PaCuC [P42/mmc], no spin | r2SCAN | density: 10.93 g/cm3 | cohesive energy per atom: 6.03 eV per atom | DOS(E_F): 1.075 per eV per atom
Li2CaZrF8 [I-4m2] | r2SCAN+U, scaled to measurement | Mn²⁺ emission energy (r2SCAN+U): 2.11 eV
Mn3Al2Si4 [C222] | r2SCAN | max. atomic moment: 1.01 μ_B | saturation magnetization: 0.00 T | energetic preference for ferromagnetism over the lowest-lying alternative ordering: -23 meV per magnetic atom
ThPt3 [P63/mmc], (0001) surface | RPBE | RPBE molecular adsorption energy of O2: -1.34 eV